compound  functional  energy relative to the composition-weighted average of BaBiO₃ and BaSbO₃ in their P1̄ forms [meV atom⁻¹]
monoclinic BiBa₂SbO₆  vdW-DF2  -101.1